Computed values

| crystal | space group | system | theory | result | experimental value |
|---|---|---|---|---|---|
| rhombohedral lanthanum oxide fluoride | - | - | r²SCAN, quasi-harmonic to first order | α$_{V}$/3 at 300 K (r2SCAN) 12.0 10⁻⁶/K; mean linear CTE (300–1000 K, r2SCAN) 13.0 10⁻⁶/K; mode-averaged Grüneisen parameter at 300 K calculated with the r²SCAN functional 1.84; isochoric temperature derivative of pressure at 300 K from r2SCAN 4.15 MPa/K; linear thermal expansion coefficient along the a axis at 300 K (r2SCAN) 10.5 10⁻⁶/K; linear thermal expansion coefficient along the b axis at 300 K (r2SCAN) 10.5 10⁻⁶/K | - |
| monoclinic WO2 | P21/c | - | DFT-r2SCAN | formation energy per atom -2.10 eV per atom | formation enthalpy -570 kJ/mol, or -1.97 eV/atom (298 K) |
| rhombohedral Sr$_{8}$MnGe | R3m | (0001)-oriented surface | DFT-r2SCAN | E$_{surf}$ 0.34 J m⁻² | - |
| rhombohedral Ti$_{4}$GeB$_{4}$N | R$\bar{3}$m | - | DFT-PBEsol | incompressibility 222 GPa | - |